CdS [#160] by r²SCAN+rVV10 and r²SCAN => electron Fröhlich coupling constant 0.533, electron polaron binding energy 20 meV, polaron effective mass m*$_p$ (electron) 0.17 m0, Fröhlich electron-phonon coupling parameter for holes 1.25, stabilisation energy of the hole polaron 47 meV, polaron effective mass m$_p$* (holes) 1.3 m0